First-principles data

rev-vdW-DF2 predicts that solid Li4(C4F9O)4 (C4F9O has SMILES [O-]C(C(F)(F)F)(C(F)(F)F)C(F)(F)F) (molecular crystal, space group P21/c, 4 formula units per primitive cell) has a shortest intermolecular F-Li contact of 3.71 Å.